Compound; Space group; System; Method; Work function [eV]
trigonal platinum diantimonide; P-3m1; (10-10) slab, 6.9 Å film; DFT (PBE); 4.49
orthorhombic NiPt5Si3; Amm2; (010) slab, 16.9 Å film; DFT (PBEsol); 5.20